The initial uptake of bis(cyclopentadienyl)dihydridomolybdenum after the inhibitor acetylacetone (enol) (100 Pa; a full layer wherever it stays) on pristine Mo(110) compared to a-SiO$_2$ with a surface OH density of 4.1 per nm² (10 Pa precursor partial pressure) was studied in transition-state theory on rev-vdW-DF2//r²SCAN+rVV10 (no better than guessing on published processes) (remark: this method missed its lab check on sticking probabilities; first steps on ideal surfaces, not a film's selectivity; one patch of a glass that a learned potential made; the slab has a lower form; this approach missed its lab check on selectivity; uptake on Mo(110) may be too high; uptake on SiO2 may be too high), where its log10 uptake rate on Mo(110) minus log10 uptake rate on SiO$_2$ at 350 °C equals -23.8.